Mo3VSe8 in Pmm2, No. 25; GFN1-xTB (tight binding) (remark: doubtful: it relaxed to a cell whose proportions differ from the given one's by over 8%); density of electronic states g(E) within roughly 0.4 eV on either side of the Fermi level 0.539 states/eV per atom
Fe3B2 (101) surface in P4/mbm, No. 127, film thickness 3.8 Å; DFT (r2SCAN); theoretical band gap 0.00 eV
Al8N7P in Cm, neutral Al vacancy (site 2 of 8), 32-atom cell; DD-r2SCANH; theoretical E_gap (HOMO-LUMO) 0.000 eV
L12 Fe3Ga (311) surface, film thickness 5.4 Å; DFT (r2SCAN); γ_surf 2.27 J m-2